Relaxed structures from a DFT study of a free-standing (010) film of 10 cation layers cut from β (C2/m) Ga2O3; indexed on a 12.2 × 3.0 × 5.8 Å cell, with 3 NH3 taken up on each face per 69 Å² cell

They can include metastable forms, forms that only their symmetry keeps from distorting, and reference structures, such as a clean host or a free molecule. Many lattices were held, and may come from another functional. Learned potentials proposed many of the starting structures, and made any amorphous part.

A film (40 Ga, 18 H, 6 N and 60 O atoms), relaxed in r2SCAN+rVV10:
124
Lattice="5.8131 0 0 2.8975 11.8942 0 0 0 32.3" pbc="T T F"
H 4.24 3.888 7.024
H 4.684 8.178 7.176
H 2.481 0.729 7.443
H 6.27 11.209 7.39
N 2.94 0.009 7.992
N 4.558 3.969 7.982
O 4.262 8.004 8.02
H 5.088 4.848 8.121
H 5.184 3.165 8.235
H 3.302 6.385 8.497
H 3.137 9.295 8.673
H 1.716 5.994 8.942
O 5.764 1.789 9.119
N 2.721 5.901 9.189
O 2.989 10.129 9.173
Ga 4.136 1.015 9.276
O 5.852 6.026 9.273
Ga 4.69 10.914 9.267
O 2.713 2.216 9.366
O 6.037 9.657 9.387
Ga 3.134 4.019 9.493
Ga 5.523 7.844 9.477
Ga 1.175 1.939 10.602
O 1.527 0.019 10.769
O 1.539 3.917 10.815
Ga 5.851 5.015 10.817
Ga 2.843 6.923 10.847
Ga 7.374 9.953 10.788
O 7.165 11.864 10.789
O 4.283 4.053 10.95
O 7.141 7.985 10.875
O 4.395 7.894 10.963
Ga 4.336 1.061 12.302
O 5.96 1.927 12.255
O 5.925 9.832 12.348
O 2.747 9.964 12.3
Ga 4.356 10.857 12.293
O 2.787 2.082 12.366
Ga 2.998 4.02 12.428
O 2.833 5.946 12.398
O 5.858 5.955 12.399
Ga 5.698 7.867 12.439
O 4.313 0.041 13.838
Ga 1.362 1.89 13.793
Ga 7.349 10.014 13.846
O 4.397 11.859 13.833
O 1.578 3.884 13.876
O 4.216 3.986 13.925
Ga 5.814 4.88 13.896
Ga 2.887 7.022 13.9
O 4.487 7.924 13.936
O 7.123 8.025 13.886
O 5.968 1.963 15.331
Ga 4.354 1.086 15.356
O 2.766 2.066 15.385
Ga 2.992 4.057 15.426
O 5.856 5.915 15.419
O 2.852 5.99 15.422
Ga 5.714 7.845 15.447
O 5.943 9.841 15.388
O 2.749 9.936 15.357
Ga 4.356 10.825 15.358
O 4.31 0.043 16.878
Ga 1.358 1.898 16.853
O 1.588 3.894 16.913
O 4.207 3.989 16.943
Ga 5.814 4.878 16.942
Ga 2.897 7.033 16.944
O 7.121 8.013 16.915
Ga 7.348 10.004 16.874
O 4.399 11.862 16.881
O 4.51 7.91 16.969
Ga 4.345 1.075 18.4
O 5.945 1.977 18.365
O 2.768 2.077 18.414
O 5.934 9.831 18.424
O 2.758 9.933 18.375
Ga 4.357 10.827 18.404
Ga 2.994 4.067 18.455
O 5.855 5.911 18.467
O 2.855 5.988 18.462
Ga 5.718 7.837 18.507
O 1.504 0.008 19.901
Ga 1.344 1.92 19.861
O 7.142 8.029 19.934
Ga 7.353 9.968 19.872
O 7.189 11.893 19.902
O 1.571 3.885 19.952
O 4.206 4.017 20
Ga 5.815 4.91 20.007
Ga 2.879 7.008 19.998
O 4.502 7.874 20.046
O 5.853 1.947 21.338
O 2.786 2.038 21.425
O 2.826 10.001 21.35
Ga 4.302 0.976 21.453
Ga 3.02 4.006 21.513
O 2.811 5.917 21.511
O 5.883 5.966 21.531
O 5.895 9.864 21.485
Ga 4.394 10.963 21.483
Ga 5.531 7.886 21.698
Ga 1.169 1.897 22.823
Ga 7.49 9.967 22.807
O 1.683 3.71 22.913
O 7.069 8.164 22.934
O 1.498 0.079 23.027
Ga 6.15 4.967 23.033
Ga 2.68 6.962 23.024
O 4.448 4.182 23.128
N 7.077 11.848 23.111
O 4.307 7.737 23.181
H 3.175 0.048 23.358
H 4.596 3.348 23.628
H 4.762 0.438 23.803
H 3.727 9.113 24.065
H 3.631 10.795 24.179
O 5.721 2.057 24.28
N 1.484 5.957 24.308
N 3.102 9.916 24.318
H 1.916 5.262 24.91
H 6.837 6.677 24.857
H 6.144 2.229 25.124
H 2.784 9.835 25.276

A film (40 Ga, 18 H, 6 N and 60 O atoms), relaxed in r2SCAN+rVV10:
124
Lattice="5.8131 0 0 2.8975 11.8942 0 0 0 32.2" pbc="T T F"
H 4.653 8.017 6.975
H 2.541 0.599 7.26
H 6.283 11.075 7.432
O 4.292 4.02 7.92
H 3.753 6.996 7.935
N 4.276 7.875 7.905
N 5.809 11.824 7.929
H 4.844 4.814 7.999
H 3.624 8.653 8.156
H 0.569 1.411 8.345
H 5.524 2.756 8.62
N 5.769 1.839 9.035
H 1.669 5.96 9.095
O 2.994 10.061 9.068
Ga 4.061 0.96 9.172
O 6.015 6.007 9.206
Ga 4.629 10.821 9.244
O 2.713 2.202 9.34
O 2.698 5.925 9.257
O 6.047 9.631 9.304
Ga 3.168 4.025 9.399
Ga 5.638 7.817 9.464
Ga 7.572 9.959 10.543
O 1.548 0.011 10.726
Ga 1.306 1.942 10.693
O 7.181 11.86 10.702
O 1.575 3.922 10.779
Ga 5.873 5.001 10.763
Ga 2.871 6.936 10.846
O 7.187 8.002 10.815
O 4.288 4.079 10.892
O 4.453 7.838 10.898
Ga 4.342 1.033 12.222
O 5.953 1.933 12.229
O 2.757 9.967 12.211
O 2.779 2.07 12.281
O 5.886 5.955 12.341
O 5.915 9.813 12.339
Ga 4.375 10.843 12.256
Ga 3.01 4.029 12.374
O 2.852 5.947 12.379
Ga 5.719 7.879 12.405
Ga 7.344 10.011 13.746
O 4.309 0.042 13.772
Ga 1.352 1.888 13.776
O 1.584 3.874 13.822
Ga 5.819 4.88 13.838
O 7.134 8.016 13.844
O 4.393 11.865 13.789
O 4.222 3.974 13.872
Ga 2.894 7.02 13.88
O 4.495 7.906 13.896
Ga 4.35 1.074 15.299
O 5.957 1.963 15.298
O 2.761 2.058 15.329
O 5.938 9.834 15.345
O 2.739 9.94 15.282
Ga 4.352 10.817 15.307
Ga 2.997 4.047 15.38
O 5.859 5.906 15.368
O 2.855 5.975 15.389
Ga 5.718 7.841 15.403
O 4.306 0.037 16.824
Ga 1.354 1.889 16.815
Ga 7.346 9.998 16.807
O 4.395 11.856 16.831
O 1.589 3.883 16.865
O 4.209 3.977 16.896
Ga 5.815 4.869 16.891
Ga 2.897 7.023 16.909
O 4.511 7.898 16.925
O 7.124 8.004 16.866
O 5.943 1.968 18.324
O 2.756 9.927 18.314
Ga 4.344 1.064 18.35
O 2.766 2.066 18.366
Ga 2.995 4.055 18.409
O 5.857 5.901 18.418
O 2.856 5.975 18.423
O 5.933 9.82 18.376
Ga 4.357 10.817 18.353
Ga 5.72 7.828 18.461
Ga 1.344 1.908 19.818
Ga 7.355 9.958 19.815
O 1.572 3.873 19.906
O 7.146 8.019 19.884
O 4.401 11.891 19.853
O 7.189 11.882 19.852
O 4.207 4.003 19.953
Ga 5.816 4.897 19.958
Ga 2.88 6.996 19.958
O 4.504 7.861 20
O 5.855 1.935 21.294
O 2.826 9.989 21.297
Ga 4.303 0.963 21.405
O 2.787 2.025 21.378
O 5.896 9.851 21.439
Ga 4.395 10.95 21.434
Ga 3.022 3.992 21.467
O 2.813 5.903 21.468
O 5.886 5.954 21.481
Ga 5.533 7.874 21.652
Ga 1.171 1.884 22.779
Ga 7.492 9.953 22.755
O 1.686 3.697 22.868
O 7.073 8.15 22.885
O 1.5 0.065 22.979
Ga 6.152 4.955 22.983
Ga 2.683 6.947 22.981
O 4.451 4.167 23.08
O 4.311 7.722 23.136
N 7.079 11.835 23.062
H 3.177 0.033 23.309
H 4.601 3.333 23.58
H 4.763 0.423 23.755
H 3.728 9.101 24.017
H 3.632 10.783 24.129
O 5.722 2.043 24.235
N 1.483 5.944 24.262
N 3.102 9.904 24.268
H 6.835 6.664 24.81
H 1.913 5.249 24.865
H 6.144 2.226 25.077
H 2.781 9.823 25.225

A film (40 Ga, 18 H, 6 N and 60 O atoms), relaxed in r2SCAN+rVV10:
124
Lattice="5.8131 0 0 2.8975 11.8942 0 0 0 32.3" pbc="T T F"
H 4.649 8.019 7.025
H 2.539 0.605 7.307
H 6.283 11.082 7.479
O 4.281 4.028 7.969
H 4.833 4.821 8.049
H 3.748 7.001 7.985
N 4.271 7.879 7.954
N 5.806 11.829 7.975
H 3.619 8.658 8.203
H 0.561 1.42 8.393
H 5.515 2.764 8.67
N 5.761 1.847 9.084
H 1.663 5.968 9.146
O 2.989 10.067 9.113
Ga 4.054 0.967 9.223
O 2.692 5.932 9.308
O 6.008 6.012 9.257
Ga 4.624 10.826 9.287
O 2.705 2.207 9.388
Ga 3.158 4.031 9.449
O 6.042 9.636 9.353
Ga 5.632 7.822 9.514
Ga 7.567 9.964 10.589
Ga 1.299 1.948 10.74
O 1.544 0.017 10.768
O 1.568 3.928 10.827
Ga 5.866 5.007 10.813
O 7.177 11.866 10.751
O 4.282 4.084 10.941
Ga 2.867 6.942 10.897
O 7.182 8.008 10.863
O 4.449 7.844 10.95
Ga 4.339 1.038 12.273
O 5.95 1.938 12.277
O 2.777 2.075 12.33
O 2.754 9.972 12.256
Ga 4.373 10.849 12.297
Ga 3.008 4.033 12.426
O 2.848 5.951 12.428
O 5.882 5.959 12.393
O 5.911 9.817 12.388
Ga 5.718 7.882 12.455
O 4.308 0.047 13.823
Ga 1.351 1.895 13.824
Ga 7.343 10.015 13.791
O 4.393 11.872 13.829
O 1.584 3.878 13.872
O 4.221 3.978 13.924
Ga 5.819 4.882 13.891
Ga 2.893 7.021 13.931
O 4.495 7.907 13.947
O 7.134 8.019 13.892
O 5.957 1.969 15.346
O 2.74 9.945 15.324
Ga 4.354 10.82 15.341
Ga 4.351 1.077 15.351
O 2.763 2.063 15.38
Ga 3.001 4.049 15.436
O 5.86 5.905 15.423
O 2.856 5.976 15.44
O 5.938 9.836 15.39
Ga 5.72 7.84 15.453
Ga 7.347 10 16.847
O 4.308 0.042 16.877
Ga 1.354 1.898 16.864
O 1.593 3.884 16.92
Ga 5.818 4.869 16.949
O 7.128 8.005 16.91
O 4.397 11.865 16.861
O 4.211 3.977 16.954
Ga 2.899 7.021 16.959
O 4.514 7.896 16.976
Ga 4.35 1.064 18.409
O 5.948 1.969 18.377
O 2.772 2.069 18.428
O 5.932 9.822 18.408
O 2.758 9.934 18.353
Ga 4.36 10.82 18.369
Ga 3.004 4.052 18.477
O 5.861 5.9 18.478
O 2.861 5.969 18.472
Ga 5.724 7.826 18.509
Ga 7.349 9.959 19.846
Ga 1.348 1.913 19.874
O 7.155 8.023 19.912
O 4.405 11.89 19.872
O 7.184 11.882 19.908
O 1.579 3.872 19.971
O 4.219 4.008 20.023
Ga 5.83 4.908 20.027
Ga 2.88 6.992 20.003
O 4.499 7.868 20.044
O 2.804 9.997 21.35
O 5.887 1.863 21.36
O 5.884 9.832 21.437
Ga 4.386 10.898 21.403
Ga 4.303 0.939 21.488
O 2.788 2.019 21.473
O 2.812 5.929 21.532
O 5.89 5.975 21.549
Ga 3.057 3.998 21.56
Ga 5.499 7.876 21.711
Ga 7.434 10.019 22.786
Ga 1.199 1.915 22.851
O 1.651 3.739 22.912
O 7.025 8.205 22.947
O 1.663 0.014 22.992
Ga 2.629 7.014 23.013
O 7.058 11.828 23.044
Ga 6.114 4.979 23.077
N 4.408 4.1 23.216
O 4.265 7.773 23.187
H 5.59 11.872 23.154
H 4.654 3.182 23.629
H 3.795 4.526 23.907
H 3.635 9.182 24.097
H 5.336 1.126 24.252
O 5.888 1.919 24.331
N 7.26 6.011 24.325
N 2.983 9.961 24.346
H 3.506 10.839 24.315
H 6.783 6.759 24.821
H 1.817 5.341 24.993
H 2.605 9.821 25.275

A film (40 Ga, 18 H, 6 N and 60 O atoms), relaxed in r2SCAN+rVV10:
124
Lattice="5.8131 0 0 2.8975 11.8942 0 0 0 32.2" pbc="T T F"
H 4.11 3.94 7.025
H 4.588 8.088 6.999
H 2.441 0.681 7.363
H 6.244 11.168 7.368
N 4.235 7.915 7.933
N 5.791 11.874 7.941
N 4.439 4.028 7.979
H 3.696 7.048 7.956
H 4.999 4.887 8.099
H 5.057 3.208 8.234
H 3.599 8.708 8.237
O 5.671 1.848 9.062
H 1.632 5.955 9.089
O 2.999 10.039 9.071
Ga 4.075 0.99 9.205
O 2.67 5.895 9.228
O 5.995 6.014 9.202
Ga 4.611 10.87 9.218
O 2.658 2.207 9.297
O 6.024 9.649 9.302
Ga 3.057 4.003 9.494
Ga 5.625 7.841 9.469
Ga 1.114 1.917 10.517
Ga 7.559 9.965 10.532
O 1.531 0.03 10.714
O 7.156 11.852 10.715
O 1.507 3.898 10.753
Ga 5.845 5.017 10.782
Ga 2.855 6.922 10.844
O 7.178 7.993 10.787
O 4.248 4.119 10.899
O 4.444 7.804 10.9
Ga 4.33 1.037 12.227
O 5.943 1.935 12.188
O 2.757 9.954 12.194
Ga 4.37 10.852 12.232
O 2.804 2.094 12.323
O 5.903 9.804 12.326
Ga 3.016 4.014 12.426
O 2.826 5.935 12.377
O 5.876 5.958 12.356
Ga 5.703 7.88 12.416
Ga 1.359 1.891 13.724
Ga 7.349 10.004 13.73
O 4.313 0.029 13.765
O 1.582 3.881 13.83
O 7.13 8.013 13.836
O 4.396 11.866 13.767
O 4.229 3.998 13.907
Ga 5.829 4.889 13.864
Ga 2.886 7.011 13.884
O 4.487 7.896 13.903
Ga 4.356 1.078 15.279
O 5.968 1.959 15.263
O 2.774 2.066 15.333
O 5.94 9.83 15.334
O 2.748 9.935 15.264
Ga 4.358 10.821 15.287
Ga 3.002 4.05 15.416
O 5.863 5.916 15.389
O 2.853 5.979 15.401
Ga 5.713 7.845 15.414
O 4.311 0.032 16.8
Ga 1.358 1.898 16.785
Ga 7.358 9.997 16.784
O 4.406 11.863 16.81
O 1.585 3.884 16.865
O 4.207 3.989 16.936
Ga 5.817 4.875 16.913
Ga 2.899 7.025 16.921
O 4.511 7.907 16.936
O 7.13 8.014 16.867
Ga 4.345 1.064 18.316
O 5.947 1.949 18.297
O 2.773 9.946 18.293
Ga 4.373 10.836 18.335
O 2.776 2.067 18.364
O 5.856 5.92 18.432
O 2.857 5.978 18.435
O 5.94 9.829 18.37
Ga 2.995 4.058 18.47
Ga 5.716 7.839 18.475
O 1.525 0.012 19.843
Ga 1.35 1.934 19.783
Ga 7.374 9.962 19.775
O 7.185 11.884 19.823
O 1.55 3.858 19.873
O 7.162 8.042 19.877
O 4.218 4.008 20.006
Ga 5.831 4.906 19.968
Ga 2.875 6.986 19.973
O 4.489 7.884 20.011
O 5.907 1.859 21.301
O 2.796 10.068 21.3
Ga 4.319 0.976 21.357
O 2.829 2.048 21.414
O 5.869 9.848 21.445
Ga 4.393 10.966 21.417
O 2.806 5.906 21.485
O 5.892 5.979 21.485
Ga 3.211 4.02 21.67
Ga 5.476 7.867 21.681
Ga 1.277 1.896 22.731
Ga 7.421 9.952 22.706
O 1.675 3.704 22.899
O 7.02 8.156 22.902
O 1.646 0.069 22.998
Ga 6.076 4.926 22.982
Ga 2.625 6.939 22.995
O 7.032 11.844 22.973
H 3.096 0.009 23.111
O 4.464 4.095 23.13
O 4.221 7.798 23.136
H 5.064 2.763 23.963
H 3.607 9.157 23.965
H 3.549 10.836 24.101
H 5.16 1.103 24.244
N 2.989 9.977 24.221
N 5.699 1.97 24.267
N 7.255 5.93 24.259
H 1.894 5.225 24.832
H 6.802 6.632 24.836
H 6.052 2.142 25.201
H 2.66 9.889 25.175
